At the r2SCAN+rVV10//rev-vdW-DF2 level, the reaction CO2* → CO* + O* on Ru(0001) precovered with 5.9 CO per nm² (1.02 nm² surface supercell) (remark: the same calculation in rev-vdW-DF2 missed its lab check on clean surfaces' barriers) shows an ETS − EIS, with the adsorbed reactant as initial state of 0.42 eV, a reverse activation barrier from the separately adsorbed products of 1.65 eV and a coverage-induced shift of the transition-state energy from its clean-surface value, both relative to the gas phase of 0.15 eV.
At the r2SCAN level, Mn_Mg in MgO (q = +2, spin state 2S = 3) shows a Mn–O interatomic distance (6 closest O neighbours) of 1.94 Å and a Mn–O stretching force constant for the 6 nearest O neighbors of 5.6 eV/Å².
According to ωB97X-D3(BJ), gaseous Zn(MeCp)2 (name: bis(methylcyclopentadienyl)zinc) has a smallest zinc–carbon internuclear separation (central atom to ligand) of 1.993 Å, a center-to-ligand d_max(Zn–C) of 3.220 Å and a MeCp-Zn-MeCp angle of 144 degrees.
According to TASK on r2SCAN geometries, β-Ga2O3 (C2/m) with Si on 1.67% of the Ga sites (6.3×10²⁰ cm⁻³) (periodic array of neutral dopants, site beside 4 O, at the undoped r2SCAN lattice, no spin-orbit coupling) (remark: the same calculation in HSE06 missed its lab check) has a Burstein–Moss shift ΔEBM (undoped host, rigid bands, same electron concentration) of 0.781 eV, an electron optical mass (pristine host, rigid-band model, same carrier concentration) of 0.406 m₀ and an unscreened Drude plasma frequency of the pure host with equivalent rigid-band electron doping of 1.47 eV.